Calculated properties

PdF5 (C2/c, monoclinic), neutral native F interstitial, 36-atom supercell, Pd-rich conditions by vdW-DF3-opt1 (remark: doubtful: it includes the strain energy of another functional's geometry) => formation enthalpy 1.73 eV
ScSCl (Pmmn, orthorhombic) by TPSS => reciprocal of the direction-averaged inverse hole effective mass 0.641 m0
LaRuIn5 (P4/mmm, tetragonal), neutral native Ru interstitial, supercell of 28 atoms by HSE => density of states N(E) averaged over approximately E_F ± 0.4 eV 0.351 states/eV per atom
Zn2InAl2 (I4/mmm) by DFT-LDA (remark: doubtful: it includes the strain energy of another functional's geometry) => heat of formation 0.06 eV per atom
Mg2SeTe (R-3m), (11-20) surface, 10.0 Å film by SCAN => calculated energy gap 0.90 eV
ordered Hf0.875Ti0.125C (C2/m, monoclinic), substitutional Nb impurity at the Hf site (site 4 of 4), 1 out of 14 by MS-B86bl => density of states N(E) averaged over approximately E_F ± 0.4 eV 0.150 states/eV per atom
CaO2 (Immm), (001) surface, 13.7 Å film by optB88-vdW => γ_surf 0.97 J m⁻²
ordered In0.25Ga0.75P0.5Sb0.5 (P-4m2, tetragonal) by HSE => calculated largest energy gap near the Fermi level 0.778 eV, calculated energy separation between the highest filled and lowest empty states 0.778 eV
Ag2In2SiS6 (Cc), Sb substituting for Si, 1 in 4 by HSE => calculated largest energy gap near the Fermi level 0.765 eV, calculated energy separation between the highest filled and lowest empty states 0.000 eV; vs lab value: undoped Ag2In2SiS6 (Cc): optical gap = 2.06 eV (single crystal, 200 K)
(100) UIrSi3 surface (I4mm, tetragonal), 8.2 Å thick layer by r²SCAN (remark: doubtful: the cell isn't fully relaxed) => density of states N(E) averaged over approximately E_F ± 0.2 eV 0.558 states/eV per atom, spin polarization P close to the Fermi level 42.44 %, highest spin moment of any atom 2.454 μB
(110) Hf2Ta2NbC5 surface (I4/mmm, tetragonal), 9.0 Å thick layer by HISS => density of states N(E) averaged over approximately E_F ± 0.2 eV 0.158 states/eV per atom
Mg3Pt3In2 (P6_3/mcm, hexagonal), neutral interstitial B, supercell of 32 atoms by r²SCAN => maximum host-atom displacement Δr_max 0.721 Å
(010) RbTlO surface (C2/m, monoclinic), 11.0 Å thick layer by HISS+SOC (remark: doubtful: it includes the strain energy of another functional's geometry) => γ_surf 0.26 J m⁻²
IrPt6Pd (P4/mmm, tetragonal), neutral Ir vacancy defect, supercell of 32 atoms by WC => density of states N(E) averaged over approximately E_F ± 0.4 eV 1.452 states/eV per atom
scheelite-type BaWO4 (I41/a), Ti substituting for Ba, 1 in 4 by DSH => calculated energy separation between the highest filled and lowest empty states 1.909 eV, cell spin magnetic moment 2 μB, highest spin moment of any atom 0.778 μB
CaV2O5 (Pmmn, orthorhombic), substitutional Ir impurity at the vanadium site, 1 out of 8 by mBEEF => cell spin magnetic moment 0.001 μB, highest spin moment of any atom 1.098 μB
WV2O6 (P4_2/mnm, tetragonal), substitutional Ta impurity at the W site, 1 out of 4 by OFR2 (remark: doubtful: it includes the strain energy of another functional's geometry) => substitution energy -2.67 eV
orthorhombic indium vanadate by HLE17 => calculated largest energy gap near the Fermi level 3.293 eV, calculated energy separation between the highest filled and lowest empty states 3.293 eV
TiNbAl2 (P4/mmm, tetragonal), substitutional Hf impurity at the Nb site, 1 out of 8 by HSE => density of states N(E) averaged over approximately E_F ± 0.4 eV 0.446 states/eV per atom
(100) ZrNbGa surface (I4/mmm, tetragonal), 9.6 Å thick layer by v2-sregTM => density of states N(E) averaged over approximately E_F ± 0.2 eV 1.058 states/eV per atom
(100) Ca2Ni2Zn surface (Immm, orthorhombic), 8.2 Å thick layer by GGA-PBEsol => γ_surf 1.07 J m⁻²
ZrTi2SnSe8, neutral Ti vacancy defect in a sheet, supercell of 24 atoms by HSE => calculated largest energy gap near the Fermi level 0.861 eV, calculated energy separation between the highest filled and lowest empty states 0.861 eV
HfNbSe3Te (Pm, monoclinic) by HSE => calculated energy gap 0.00 eV
Ru5NiAl6 (P4/mmm, tetragonal), substitutional Mn impurity at the Ru site (site 3 of 3), 1 out of 20 by r²SCAN => substitution energy 0.43 eV
(10-11) MgNi2In4 surface (R-3m, rhombohedral), 3.7 Å thick layer by r²SCAN => ⟨d_NN⟩ 2.579 Å, vertical distance between the film's topmost and bottommost nuclei 2.508 Å, smallest interatomic separation 2.533 Å
(110) CsBiN surface (C2/m, monoclinic), 9.2 Å thick layer by r2SCAN+SOC => work function φ 1.93 eV
double perovskite strontium aluminum tantalate (Fm-3m, cubic), substitutional Ca impurity at the Sr site, 1 out of 8 by DD-r2SCANH => calculated largest energy gap near the Fermi level 6.327 eV, calculated energy separation between the highest filled and lowest empty states 6.327 eV
BaAg2Zn2 (I4/mmm, tetragonal) by GGA-PBEsol => lowest zone-centre optic mode frequency (negative when imaginary) 37.43 cm^-1
ordered ScPtGa1.5Al0.5 (Cm, monoclinic), neutral Sc-on-Pt antisite (next to 1 Al, 5 Ga and 3 Sc), supercell of 32 atoms by r²SCAN => density of states N(E) averaged over approximately E_F ± 0.4 eV 0.410 states/eV per atom
(10-10) Hf3NbAl2 surface (P-3m1, trigonal), 8.3 Å thick layer by vdW-DF-cx (remark: doubtful: it includes the strain energy of another functional's geometry) => γ_surf 2.41 J m⁻²
Zr5Ga4 (P6_3/mcm, hexagonal), substitutional Pb impurity at the Ga site (8-fold site), 1 out of 16 by GGA-PBEsol => density of states N(E) averaged over approximately E_F ± 0.4 eV 0.917 states/eV per atom
SrLa2Ag2Al7 (C2/m, monoclinic), neutral Ag vacancy defect, 36-atom cell, chemical potentials of the pure elements by r²SCAN => formation enthalpy 1.03 eV